| formula | space group | case | functional | mean distance from O to 3 Ga neighbours (for the defect's O, 64-site cell, one k-point) [Å] | net spin moment [μB] |
|---|---|---|---|---|---|
| zinc-blende GaAs | F-43m | Cu on Ga's site next to O on As's site, charge -1, C3v symmetry | r2SCAN meta-GGA | 2.015 | 0 |